Calculated properties

[r2SCAN with a full core hole] amorphous In-Ga-Zn oxide (In:Ga:Zn = 5:1:3), O atom (of those within 4 Å) whose 1s level changes most at an O vacancy (charge 0) (remark: such values missed their lab check; a learned potential made the glass; some sites may ionize in a larger cell; some sites aren't minima in HSE06): mean O K-edge centroid energy for 21 sites (528–548 eV window, 1 eV broadening, calibrated against the experimental ZnO peak) = 538.38 eV, center of gravity of the O K-edge absorption spectrum between 528 and 548 eV (broadened by 1 eV, calibrated against the measured peak of ZnO, lowest of 21 sites) = 537.97 eV, highest O K-edge XAS centroid among 21 sites (528–548 eV window, 1 eV broadening, aligned to the experimental peak of ZnO) = 538.86 eV, 1σ spread of the O K-edge absorption centroid over 21 sites = 0.26 eV, centroid of the O K-edge X-ray absorption spectrum from 528 to 548 eV, broadened by 1 eV, aligned to the experimental peak of ZnO and averaged over the 6 O sites coordinated by 2 In and 1 Ga = 538.35 eV, centroid of the O K-edge X-ray absorption spectrum from 528 to 548 eV, broadened by 1 eV, aligned to the experimental peak of ZnO and averaged over the 5 O sites coordinated by 3 In and 1 Zn = 538.17 eV
[r2SCAN with half a core hole] a-InGaZnO4 cooled at a rate of 3 × 10¹² K/s, random O atom, defect-free (remark: such values missed their lab check; a learned potential made the glass): highest O K-edge XAS centroid among 64 sites (528–548 eV window, 1 eV broadening, aligned to the experimental peak of ZnO) = 539.46 eV, 1σ spread of the O K-edge absorption centroid over 64 sites = 0.33 eV, centroid of the O K-edge X-ray absorption spectrum from 528 to 548 eV, broadened by 1 eV, aligned to the experimental peak of ZnO and averaged over the 8 O sites coordinated by 2 Ga and 1 Zn = 539.22 eV, centroid of the O K-edge X-ray absorption spectrum from 528 to 548 eV, broadened by 1 eV, aligned to the experimental peak of ZnO and averaged over the 3 O sites coordinated by 1 Ga and 3 Zn = 538.80 eV, centroid of the O K-edge X-ray absorption spectrum from 528 to 548 eV, broadened by 1 eV, aligned to the experimental peak of ZnO and averaged over the 5 O sites coordinated by 2 In and 1 Ga = 538.75 eV